| Compound | System | Functional | Remark | Isotropic ²⁷Al hyperfine coupling a [MHz] | Axial ²⁷Al hyperfine coupling b (A∥ = a + 2b) [MHz] |
|---|---|---|---|---|---|
| aluminum nitride (AlN) | Al vacancy (V_Al), charge -1, spin 1, about Cs symmetry, nucleus: Al with 4 N at 1.87 to 1.90 Å, 1.87 Å from the atom with the most spin | HSE06 hybrid DFT | the isotropic part lacks core polarization | -13.8 | 0.49 |
| alpha-aluminum oxide | La at the Al position (La_Al), charge +2, spin 1, about C1 symmetry, nucleus: Al with 6 O at 1.84 to 1.98 Å, 1.88 Å from the atom with the most spin | r2SCAN on HSE06 geometries | the isotropic part lacks core polarization | -5.98 | 0.31 |